- 4H-SiC, substitutional Na impurity at the C site, polytype 4H, h site, charge q = +3, relaxed off-site into a configuration resembling Na_i–V_C, free-carrier scattering omitted, defect density 1e20/cm³, directional average: PBEsol (partly with r2SCAN force constants) + T-matrix and Boltzmann transport (remark: the same calculation in r2SCAN missed its lab check on dopants that give free carriers; the defect's scattering is probably a little low; from a small supercell, whose images affect the defect strongly; rough, as a distortion around the defect is nearly unstable) lattice thermal conductivity at 300 K with defect scattering from force-constant changes only 129 W/(m·K)
- amorphous LaAlO3, reaction La-O + H2O → La-OH + H-O of one molecule with one La-O bond, at one 2.5 Å bond picked for a low transition state, with the attacked La bonded to 6 O, and the leaving O to 1 Al and 3 La at angles of 91°, 111° and 141° to the bond: r2SCAN+rVV10 (remark: barely checked against measurements; a learned potential made the glass; other bonds change too; probably about 0.2 eV too low, to judge by coupled cluster on molecules; the search is unsure in glasses with a metal; next to no barrier is left with zero-point energy; the attacked bond doesn't fully break) ETS − E(lowest state of the molecule beside the bond) 0.04 eV
- Be–Ti pair (neutral atoms, isolated), for the lowest-energy unrestricted determinant found: scalar-relativistic Hartree-Fock (remark: unlike r2SCAN's) twice the total spin projection (2S_z) at 2 Å 2
- a-SiO2 (4.1 OH/nm²), surface O atom (bonded to Si, and to Sn of the adsorbate; 0.4 Å below the adsorbate-free surface's top heavy atom; one of 3 alike) beside the adsorbed product of the step O-H* + (O)2Sn(NMe2)2* → (O)3Sn(NMe2)* + HNMe2 (earlier: Sn(NMe2)4 binds at O-H and loses NMe2 as HNMe2, then the grafted group loses NMe2 as HNMe2 to another O-H), adsorbate coverage of 0.69 per nm²: r2SCAN+rVV10 (remark: one small patch, and a learned potential made the glass; the surface is metastable, as it has a lower form; the product may have lower forms) r(O-Si) 1.62 Å, d(O–Sn_ads) 1.98 Å
- Cu2O(100) with 5.6 bridging OH per nm² (a model of copper's native oxide), reaction RuCpEt(CO)2 → C9H9O2Ru* + H* (by C-H scission; RuCpEt(CO)2 = dicarbonyl(cyclopentadienyl)(ethyl)ruthenium), 1.43 nm² cell: optB88-vdW//r2SCAN+rVV10 (remark: r2SCAN+rVV10 missed its lab check on barriers) transition-state energy relative to the adsorbed state 1.46 eV, energy of the transition state with respect to the separated reactants 0.60 eV
- Ni(CH3CH(CH3)NC(CH3)NC(CH3)CH3)(iPr-amd) adsorbed on Ni-terminated δ-Ni2Si(100) (axes b < a < c), iPr-amd: N,N'-diisopropylacetamidinate: rev-vdW-DF2 (remark: some starts fell apart, so it may be short-lived) net Bader charge of the adsorbate -0.64 e, work-function difference between the surface with and without the adsorbate, one adsorbate per 1.57 nm² -1.63 eV, highest harmonic vibrational frequency of the adsorbate 3055 cm-1
- tungsten at the Σ5 [001](310) symmetrical tilt grain boundary in fcc copper, Cu-site substitution, solute areal density 1.24 nm⁻²: r2SCAN + Landauer transport (remark: this method missed its lab check on pure metals' clean boundaries; may not be converged) increase in resistance-area product over the clean boundary 0.254 fΩ m², area-specific resistance 0.407 fΩ m², 1 − T̄ (T̄ = mean electron transmission probability) 31.8 %, G/A (Landauer) 0.7805 ×10¹⁵ S/m²
- isolated slab with 6 metal-atom layers built from bulk antipolar Pbca Hf0.5Zr0.5O2 in the (100) orientation, -3% equibiaxial strain, adsorbate-free, plane-by-plane Hf/Zr alternation, hkl relative to a 10.0 × 5.2 × 5.1 Å cell: one-shot HSE06 on r2SCAN+rVV10 orbitals and geometries (remark: not checked against measurements; it may have no barrier to the lower form; only metastable; the k-mesh can miss a band edge) mean ionization potential (IP) of the top and bottom surfaces 8.42 eV, mean of the top- and bottom-surface EAs 3.12 eV, calculated band gap (counting any surface states) 5.30 eV
- Nb(CH3NCH2)* → Nb* + CH3NCH2* on the Si-terminated (10-12) surface of NbSi2: harmonic transition-state theory on r2SCAN+rVV10//rev-vdW-DF2 (remark: the same calculation in rev-vdW-DF2 missed its lab check on barriers; the surface itself rearranges) base-10 logarithm of the forward reaction rate constant in s⁻¹ at 200 °C -0.9, base-10 logarithm of the forward reaction rate constant in s⁻¹ at 300 °C 1.3, base-10 logarithm of the forward reaction rate constant in s⁻¹ at 400 °C 2.9, log10(k_rev/s⁻¹) at 300 °C, per site at unit coverages 3.4
- Si(001)-(2×1) slab with the remaining surface sites passivated by hydrogen, band of the umbrella of SiH3 bonded to Ge (one mode per cell) at the reacting site after the step SiH3Cl(g) → SiH3* + Cl* (at neighbouring atoms of two dimers in one row (bare Ge and bare Ge)), in-plane cell area of 2.4 nm²: r2SCAN+rVV10 (remark: not checked against measurements; this method's intensities are noisy on Si and Ge, and weak ones by twofold or more; the product may have lower forms) infrared band strength per cell for out-of-plane polarisation 130 km/mol
- the reaction 11 Al(CH3CH(CH2)CH3)3(g) + 2 Rh(C2H4)2Cp(g) → Rh2Al9(s) + 2 AlCp(g) + 33 CH3C(CH2)CH3(g) + 4 C2H4(g) + 33/2 H2(g): r2SCAN+rVV10//rev-vdW-DF2 (remark: this method missed its lab check, putting depositions too far uphill) reaction energy (electronic) 23.04 eV, free energy of reaction, ΔGr, at 200 °C and a partial pressure of 1 bar for each gas -11.82 eV, free energy of reaction, ΔGr, at 300 °C and a partial pressure of 1 bar for each gas -18.03 eV, free energy of reaction, ΔGr, at 400 °C and a partial pressure of 1 bar for each gas -24.26 eV
- H_i near the a-HfO2/a-In3GaZn2O8 interface, 3.6 Å deep in the amorphous In3GaZn2O8 measured from interface #2, number of bonds: 1 to O for charge +1 e, 1 to Ga and 1 to In for charge -1 e: DFT (r2SCAN) (remark: one site in one model; one charge is only metastable; its depth differs with its charge; the same calculation in HSE06 missed its lab check) Et − Ev (+1/-1), a-In3GaZn2O8 2.39 eV
- amorphous InGaZnO4 of low density (4.75 g/cm³), O atom (neighbours Zn at 2.05 Å (which has 4 O), In at 2.17 Å (5 O), In at 2.19 Å (3 O), In at 2.30 Å (6 O); 2.94 Å from the defect) at an O vacancy (charge 0; the missing O was bonded to 2 In and 1 Zn; nearest metals In at 1.8 Å, Zn at 2.2 Å, In at 2.5 Å, Ga at 3.3 Å and In at 3.6 Å), 1 eV broadening, energy scale calibrated to ZnO's measured peak: r2SCAN with half a core hole (remark: such values missed their lab check; a learned potential made the glass; includes a lasting rearrangement of the glass) O K-edge absorption onset at a cross section of 0.25 Mb 530.81 eV, E_centroid (O K-edge XAS, 528–548 eV) 538.13 eV, location of the 1st of 4 maxima in the O K-edge absorption cross-section 533.5 eV, photon energy of O K-edge absorption peak 2 of 4 535.5 eV, energy of the 3rd of 4 peaks in the O K-edge XAS spectrum 538.6 eV, X-ray absorption peak energy Ep (O K edge, 4th of 4 peaks) 540.9 eV
- GaN, substitutional Tc impurity at the Ga site, spin magnetic moments of 1 and 0 μB in charge states +1 and 0, respectively: DFT (r2SCAN) (remark: such barriers missed their lab check, and real ones can be far lower) classical barrier for electron capture at charge state +1 (configuration-coordinate diagram) 0.00 eV, ΔEb for e⁻ capture (Marcus), initial charge state +1 0.00 eV, nonradiative hole capture barrier in the Marcus approximation, charge state 0 before capture 1.32 eV
- a-Al2O3 (7.2 OH/nm²), Cl atom (bonded to B; accepting an H bond from O; one of 3 alike) of intact adsorbed BCl3, adsorbate coverage of 0.90 per nm²: PBEsol ΔSCF on r2SCAN+rVV10 geometries (remark: not checked against measurements; one small patch, and a learned potential made the glass; the surface is metastable, as it has a lower form; a bond of the surface opens) EB(Cl 2p3/2) − EB(Cl 2p3/2, Cl bonded to B in BCl3 gas) -2.69 eV
- a Si dangling bond (backed by three N) near the interface of Si3N4 on the polar faces of Al0.25Ga0.75N, 5.1 Å into the amorphous Si3N4 from interface 2, the N face, (000-1), of Al0.25Ga0.75N against Si3N4, total charge 0, reaction: Si-H + H′2 → Si-H′ + HH′: r2SCAN+rVV10 (remark: one path at one site in one model; not checked against measurements) forward activation energy 2.28 eV
- Ir (space group Fm-3m, No. 225), impurity-diffusion jump of one vanadium atom into a neighboring iridium vacancy, jump vector (0, 0.5, 0.5) in fractional coordinates, jump length 2.72 Å: PBEsol + a wind-force scattering model (remark: the same calculation in r2SCAN missed its lab check; not relaxed in its magnetic state; its sign is often wrong in transition metals) electron-wind coefficient K = Z*_wind ρ for current along the jump (negative for a push along the electron flow) 151 μΩ-cm
- CH2CHCCHCHCHC adsorbed on Rh(111): RPBE//rev-vdW-DF2 (remark: the same calculation in rev-vdW-DF2 missed its lab check) formation energy referenced to gas-phase CH4 and H2 8.51 eV
- gas-phase reaction Al(CH3CH(CH2)CH3)2F → Al(CH3CH(CH2)CH3)F + CH3CH(CH2)CH3: optB88-vdW//PBE0-D3(BJ) (remark: not checked against measurements) ΔrH(298 K) 304.1 kJ/mol
- NH3 adsorbed on the clean NiO(100) surface, molecularly adsorbed at 0.73 per nm²: r2SCAN+rVV10 (remark: not checked against measurements; no Hubbard U) adsorption energy (negative if bound) -1.04 eV
- SiMe3Cl adsorbed on Ru(0001), with a quarter layer of O in hcp hollows (2×2), coverage 0.99 per nm², reacted: split into SiC3H9 (on O) and Cl (on Ru), 1 Si-Cl bond opened: rev-vdW-DF2 (remark: not checked against measurements; other products may be lower) ΔE_ads, reactive, from the gas phase (exothermic < 0) -1.89 eV
- the gas-phase ligand exchange NbF5 + AlH(CH3)2 → NbHF4 + Al(CH3)2F: PBE0-D3(BJ)//ωB97X-D3(BJ) (remark: not checked against measurements) ΔrH(298 K) -33.1 kJ/mol
- gas-phase ion-pair formation e⁻ + HfCl2(OEt) → HfCl2⁻ + OEt⁺ (rearranged) + e⁻: CCSD(T)//ωB97X-D3(BJ) (remark: not checked against measurements) Eth (thermochemical, 0 K) 10.26 eV
- one N atom replacing one O atom in amorphous In-Ga-Zn oxide (In:Ga:Zn atomic ratio 3:1:2), in place of an O atom that had two Zn neighbors at 1.93 and 1.94 Å and one In neighbor at 2.05 Å: HISS (remark: a learned potential made the glass; not checked against measurements, and a related check on crystals missed; one site in one model) reaction energy ΔE for V_O (charge 0) + ½N2 → filled site (charge -1) with EF at the conduction band minimum (negative if favourable) 0.52 eV, reaction energy ΔE for V_O (charge +2) + ½N2 → filled site (charge -1) with EF at the conduction band minimum (negative if favourable) -0.32 eV